DD-PBE0 on HSE06 geometries predicts that a H interstitial defect complexed with a Fe interstitial defect in c-Si (charge +2, spin 3/2, about Cs symmetry, nucleus: Si with 4 Si at 2.34 to 2.36 Å, 4.54 Å from the atom with the most spin) (remark: the isotropic part lacks core polarization) has an A_iso(²⁹Si) of -2.63 MHz and a b(²⁹Si) (A∥ = a + 2b) of -0.71 MHz.

PBEsol on HSE06 geometries predicts that an O interstitial defect complexed with a F interstitial defect in 4H-SiC (4H polytype, charge 0, spin 1/2, about Cs symmetry, nucleus: Si with 4 C at 1.85 to 1.89 Å, 1.85 Å from the atom with the most spin, mean of 2 alike) (remark: this charge is never the stable one; the isotropic part lacks core polarization) has an A_iso(²⁹Si) of 5.14 MHz and a b(²⁹Si) (A∥ = a + 2b) of -0.95 MHz.